Computed values

We ran r²SCAN+rVV10 on tetragonal CsHg2GaS4 in I-42m and found that its magnetization M is 0.00 Bohr magnetons per atom.
When tetragonal Sr5Fe3O10 in P4/mmm is calculated with DFT (r2SCAN), the magnetization M is 0.00 Bohr magnetons per atom.
When LiNi2H3 in P-3m1 is calculated with DFT (r2SCAN), the magnetization M is 0.00 Bohr magnetons per atom.
We ran DFT (r2SCAN) on Hf2Al4C5 in R-3m and found that its magnetization M is 0.00 Bohr magnetons per atom.
We ran r²SCAN+rVV10 on tetragonal Li3MnNH2 in P4/nmm and found that its magnetization M is 0.00 Bohr magnetons per atom.
We ran r²SCAN+U on trigonal Na2BaMn(PO4)2 in P-3m1 (remark: the magnetic order is undecided) and found that its magnetization M is 0.00 Bohr magnetons per atom.
When trigonal PdAuSn2 in P-3m1 is calculated with DFT (r2SCAN), the magnetization M is 0.00 Bohr magnetons per atom.
We ran HSEsol on tetragonal LiTl2AgTe4 in I-42m and found that its magnetization M is 0.00 Bohr magnetons per atom.
When cubic LiPtAs in P213 is calculated with DFT (r2SCAN), the magnetization M is 0.00 Bohr magnetons per atom.
When orthorhombic Mg3SbAs in I212121 is calculated with r²SCAN+rVV10, the magnetization M is 0.00 Bohr magnetons per atom.
We ran DFT (PBE) on orthorhombic NdCoO3 in Pnma (remark: 4f moments left out) and found that its magnetization M is 0.00 Bohr magnetons per atom.
When orthorhombic Fe2Se3 in Pmmn is calculated with DFT (PBE), the magnetization M is 0.00 Bohr magnetons per atom.
We ran DFT (r2SCAN) on orthorhombic CoBe3 in Pmmn and found that its magnetization M is 0.20 Bohr magnetons per atom.
When Na2FeSiSe4 in I-4 is calculated with DFT (r2SCAN), the magnetization M is 0.00 Bohr magnetons per atom.
When hexagonal U3MnSb5 in P63/mcm is calculated with DFT (PBE), the magnetization M is 1.22 Bohr magnetons per atom.
We ran HSEsol on orthorhombic Ba3SiTeS4 in Pnma and found that its magnetization M is 0.00 Bohr magnetons per atom.
When monoclinic ordered Cs0.4K0.6ZnAs in Cm is calculated with r²SCAN+rVV10, the magnetization M is 0.00 Bohr magnetons per atom.
We ran r²SCAN+U on tetragonal Cs4Mn3F12 in I4/mmm and found that its magnetization M is 0.00 Bohr magnetons per atom.
We ran r²SCANh on Ra2TiPoO6 in Imm2 and found that its magnetization M is 0.00 Bohr magnetons per atom.
When KHf2Se6 in Immm is calculated with r²SCAN+rVV10, the magnetization M is 0.00 Bohr magnetons per atom.
We ran DFT (r2SCAN) on hexagonal TiMn2AlC2 in P63/mmc and found that its magnetization M is 0.00 Bohr magnetons per atom.
When Th2SnN2Br in I4/mmm is calculated with DFT (r2SCAN), the magnetization M is 0.00 Bohr magnetons per atom.
We ran r²SCAN+rVV10 on BiScO2Br2 in P4mm and found that its magnetization M is 0.00 Bohr magnetons per atom.
When Ba4O2TeSe in P4mm is calculated with r²SCAN+rVV10, the magnetization M is 0.00 Bohr magnetons per atom.
When CsPbBiBr6 in P21 is calculated with r²SCAN+rVV10, the magnetization M is 0.00 Bohr magnetons per atom.
We ran DFT (r2SCAN) on Y2Se3 in Fddd and found that its magnetization M is 0.00 Bohr magnetons per atom.
We ran DFT (r2SCAN) on cubic HfNbCo2 in Fm-3m and found that its magnetization M is 0.77 Bohr magnetons per atom.
When CoO(OH) in Pca21 is calculated with r²SCAN+rVV10, the magnetization M is 0.00 Bohr magnetons per atom.
When trigonal Rb2Sn4O7 in P-3 is calculated with DFT (r2SCAN), the magnetization M is 0.00 Bohr magnetons per atom.
When orthorhombic Mn2Fe8C in Pmma is calculated with DFT (r2SCAN), the magnetization M is 2.43 Bohr magnetons per atom.
When tetragonal V5Mn4Sn in P4/mmm is calculated with DFT (r2SCAN), the magnetization M is 0.14 Bohr magnetons per atom.
When monoclinic RbNbBr6 in C2/c is calculated with DFT (PBE), the magnetization M is 0.00 Bohr magnetons per atom.